- bare Mo(110) versus hydroxylated monoclinic HfO2(-111), with 2.3 terminal OH and 2.3 bridging OH per nm², initial uptake of Mo(CO)6 with no inhibitor, precursor at 10 Pa: transition-state theory on rev-vdW-DF2//r2SCAN+rVV10 (no better than guessing on published processes) (remark: this method missed its lab check on sticking probabilities; first steps on ideal surfaces, not a film's selectivity; the limits are for a further step that takes 1 s or no time; this approach missed its lab check on selectivity; uptake on Mo(110) may be too high) lower limit of log10 of the uptake rate on Mo(110) over that on crystalline HfO2 (150 °C) 6.2, lower limit of log10 of the uptake rate on Mo(110) over that on crystalline HfO2 (250 °C) 6.2, lower limit of log10 of the uptake rate on Mo(110) over that on crystalline HfO2 (350 °C) 6.1, upper limit of log10 of the uptake rate on Mo(110) over that on crystalline HfO2 (150 °C) 11.7, upper limit of log10 of the uptake rate on Mo(110) over that on crystalline HfO2 (250 °C) 11.5, upper limit of log10 of the uptake rate on Mo(110) over that on crystalline HfO2 (350 °C) 10.3